Simulation summary

DFT-PBEsol predicts that the band of the twist of CH2 bonded to two C (mixed with the rock of CH3 bonded to C; bend of CH bonded to two C and Ru; one mode per cell) at the reacting site before the step O-H* + O-Ru(EtCp)* → (O)2Ru* + EtCpH (earlier: Ru(EtCp)(dmpd) binds at O-H and loses dmpd as Hdmpd; dmpd = 2,4-dimethylpentadienyl) on amorphous SiO2 surface model (OH coverage = 4.1 nm⁻²) (1.5 nm² cell) (remark: not checked against measurements; one small patch, and a learned potential made the glass) has an IR intensity per cell with the field normal to the surface of 0.2 km/mol.